{"formula": "a regular O atom near the interface of amorphous Al2O3 on amorphous InGa3Zn2O8", "case": "0.4 Å into the amorphous Al2O3 from interface 2, total charge +1, reaction: O-H → H on another O, sought towards the channel's middle", "xc": "HSE06", "remark": "one path at one site in one model; the start is hardly a minimum; not checked against measurements", "forward reaction barrier [eV]": 0.01, "reaction energy (negative = exothermic) [eV]": -0.90}
{"formula": "oxygen atom at a regular site near the amorphous SiO2/amorphous InGaZnO4 interface", "case": "4.2 Å into the amorphous InGaZnO4 from interface 1, total charge +1, reaction: O-H → H on another O, sought towards the channel's middle", "xc": "HISS", "remark": "one path at one site in one model; the reactants have a lower arrangement; not checked against measurements", "forward reaction barrier [eV]": 0.40, "reaction energy (negative = exothermic) [eV]": -0.05}
{"formula": "dangling bond of Si3≡Si• type near the Si(001)/HfSiO4 interface", "case": "0.6 Å into the Si from interface 1, the upper (001) face of Si against HfSiO4, total charge 0, reaction: Si• + H2O → Si-OH + H", "xc": "HSE06", "remark": "one path at one site in one model; the released atom ends up bonded, not free; an end point may not be fully relaxed; more than one step, with one saddle converged; the path dips below its start; the reactants have a lower arrangement; not checked against measurements", "forward reaction barrier [eV]": 0.73}
{"formula": "vacant O site near the amorphous HfO2/monolayer WS2 interface", "case": "1.1 Å into the amorphous HfO2 from interface 1, total charge +1, reaction: H in the O vacancy → the vacancy + H on a nearby anion", "xc": "HISS", "remark": "one path at one site in one model; a lower spin state wasn't relaxed; not checked against measurements", "forward reaction barrier [eV]": 3.10, "reverse activation energy [eV]": 0.69, "reaction energy (negative = exothermic) [eV]": 2.41}
{"formula": "an O vacancy near the interface of SiO2 on Si0.75Ge0.25(001) strained to Si", "case": "0.1 Å into the amorphous SiO2 from interface 1, total charge 0, reaction: Si-Si + H2 → Si-H + H-Si", "xc": "r2SCAN+rVV10", "remark": "one path at one site in one model; not checked against measurements", "forward reaction barrier [eV]": 2.17, "reverse activation energy [eV]": 2.67, "reaction energy (negative = exothermic) [eV]": -0.49}
{"formula": "DB_Si (Ge2O back-bond configuration) near the Si0.75Ge0.25(001)/SiO2/HfO2 interface (Si0.75Ge0.25 at the in-plane lattice constant of Si)", "case": "0.4 Å into the Si0.75Ge0.25 from interface 4, the lower (001) face of Si0.75Ge0.25 against SiO2, total charge 0, reaction: Si-H → bare Si + H in a nearby bond", "xc": "r2SCAN", "remark": "one path at one site in one model; the bonds that change differ from those named; the same calculation in HSE06 missed its lab check", "forward reaction barrier [eV]": 2.83, "reverse activation energy [eV]": 1.24, "reaction energy (negative = exothermic) [eV]": 1.59}
{"formula": "an N dangling bond (backed by three Ga) near the interface of Si3N4 on the polar faces of GaN", "case": "1.0 Å into the GaN from interface 2, the N face, (000-1), of GaN against Si3N4, total charge 0, reaction: among the atoms of N• + H2, a step that breaks N-Si and forms N-H and Si-N", "xc": "HSE06", "remark": "one path at one site in one model; a more direct path may be much lower; the dangling bond's spin starts on another atom; not checked against measurements", "forward reaction barrier [eV]": 1.04}
{"formula": "Si4O5N2 on Si(001)", "case": "Si dangling bond (backed by three Si, a model of the Pb1 centre) near the interface, 1.0 Å into the Si from interface 2, total charge +1, reaction: Si-H + H on an anion → bare Si + H2", "xc": "r2SCAN", "remark": "one path at one site in one model; the H2 is bound to the site; the same calculation in HSE06 missed its lab check", "forward reaction barrier [eV]": 0.48, "reverse activation energy [eV]": 0.12, "reaction energy (negative = exothermic) [eV]": 0.36}